First-principles data

Q: What does PBEsol on r2SCAN geometries give for Si on Hf's site (3.1 Å into the amorphous HfO2 from the electrode's outer plane; nearest its centre are Si at 0.0 Å, O at 1.7 Å and O at 1.7 Å) in a stack of amorphous HfO2 between TiN(001) electrodes with 5.2 more O per nm² (remark: atoms' shifts narrowly missed their lab check; one small model of the interface; the stack has a lower, rebuilt form)?
A: The initial-state N 1s binding-energy shift caused by the defect (one atom 3.5 Å from the defect's centre) is -0.22 eV, the initial-state Hf 4f binding-energy shift caused by the defect (one atom 3.5 Å from the defect's centre) is 0.25 eV and the initial-state O 1s binding-energy shift caused by the defect (one atom 3.6 Å from the defect's centre) is 0.07 eV.

Q: What does PBEsol on HSE06 geometries give for an N dangling bond (backed by two Si) (charge 0; spin moment 1 μB; 1.2 Å into the amorphous Si3N4 from the interface; nearest its centre are N at 0.0 Å, Si at 1.7 Å and Si at 1.8 Å) in a stack of SiO2/Si3N4 stack (structure 2) (remark: atoms' shifts narrowly missed their lab check; one small model of the interface)?
A: The initial-state N 1s binding-energy shift caused by the defect (one atom 3.2 Å from the defect's centre) is 0.06 eV, the initial-state O 1s binding-energy shift caused by the defect (one atom 3.4 Å from the defect's centre) is -0.19 eV, the initial-state N 1s binding-energy shift caused by the defect (one atom 3.7 Å from the defect's centre) is -0.20 eV, the initial-state Si 2p binding-energy shift caused by the defect (one atom 3.8 Å from the defect's centre) is -0.13 eV, the initial-state O 1s binding-energy shift caused by the defect (one atom 3.9 Å from the defect's centre) is -0.12 eV and the initial-state Si 2p binding-energy shift caused by the defect (one atom 4.1 Å from the defect's centre) is 0.07 eV.

Q: What does PBEsol on HSE06 geometries give for interstitial H (charge +1; 2.3 Å into the GaN from the interface at the N face (000-1) of GaN; nearest its centre are H at 0.0 Å, N at 1.0 Å and Ga at 2.0 Å) in a stack of Al2O3 on GaN(0001) (remark: atoms' shifts narrowly missed their lab check; one small model of the interface; the glass has partly ordered)?
A: The initial-state N 1s binding-energy shift caused by the defect (one atom 3.4 Å from the defect's centre) is 0.32 eV, the initial-state N 1s binding-energy shift caused by the defect (mean over 5 atoms 3.5 Å from the defect's centre) is 0.36 eV, the initial-state Ga 2p binding-energy shift caused by the defect (one atom 3.7 Å from the defect's centre, the lower in value of 2 sorts there) is 0.17 eV and the initial-state Ga 2p binding-energy shift caused by the defect (one atom 3.7 Å from the defect's centre, the higher in value of 2 sorts there) is 0.26 eV.

Task: estimate the PBEsol on r2SCAN geometries result for Al on N's site (2.3 Å into the amorphous HfO2 from the electrode's outer plane; nearest its centre are Al at 0.0 Å, O at 1.9 Å and O at 1.9 Å) in a stack of MIM capacitor with TiN(001) electrodes, amorphous HfO2 and amorphous SiO2 dielectrics and 1.7 added O per nm² (remark: atoms' shifts narrowly missed their lab check; one small model of the interface; includes a wider rearrangement of the stack; atoms move off their sites).
Answer: initial-state N 1s binding-energy shift caused by the defect (one atom 3.7 Å from the defect's centre) 0.15 eV and initial-state O 1s binding-energy shift caused by the defect (one atom 3.7 Å from the defect's centre) -0.02 eV